Computed values

Crystal, System, Theory, Remark, Arrhenius activation energy of molecular desorption (250 °C) [eV], Log10 of the rate constant of molecular desorption in s⁻¹ (150 °C), Log10 of the rate constant of molecular desorption in s⁻¹ (250 °C), Log10 of the rate constant of molecular desorption in s⁻¹ (350 °C)
pristine W(110), "tetrakis(dimethylamido)hafnium adsorbed on a full inhibitor layer of butanethiol (bound by BuSH → C4H9* + S* + ½ H2; 2.7 per nm²), 1.48 nm² periodic slab model", transition-state theory on optB88-vdW//r2SCAN+rVV10, not checked against measurements; with estimated vibrations, 0.98, 7.3, 9.6, 11.1